{"compound": "TiCaN2", "space_group": "No. 59", "method": "AFQMC on cohesion (with the RPA's size correction)", "auxiliary-field QMC cohesive energy E_coh [eV/atom]": 5.51, "proportion of the cohesion energy arising from correlation effects [%]": 50}
{"compound": "Bi2GeTe4", "space_group": "No. 166", "method": "r²SCAN+D4", "ρ [g/cm³]": 7.24, "E_compound − E_competing phases [meV per atom]": 27, "experiment": "density = 7.512 g/cm³ (trigonal, X-ray density)"}
{"compound": "Au4SrS3", "space_group": "No. 167", "method": "r2SCAN", "E_f [eV/atom]": -0.66}
{"compound": "cobalt monocarbide (CoC)", "space_group": "No. 194", "method": "r²SCAN+rVV10", "ρ [g/cm³]": 7.43, "E_compound − E_competing phases [meV per atom]": 596, "energy of cohesion [eV/atom]": 5.75, "electronic density of states at the Fermi level N(EF) [per eV per atom]": 0.36}